Simulation summary

## a-HfO2 with OH coverage of 6.7 nm⁻², O atom (in C4H10O3P; bonded to P; accepting 2 H bonds from O) of reacted BuPO3H2 (split into C4H10O3P (on Hf) and H (on O)), adsorbed at an areal density of 0.42/nm²
r2SCAN+rVV10 results
remark: one small patch, and a learned potential made the glass; other products may be lower
bond length d(O-P): 1.52 Å
shortest accepted hydrogen-bond distance r(H···A) with O as donor: 1.60 Å
vertical position with respect to the top non-H surface atom prior to adsorption: -0.4 Å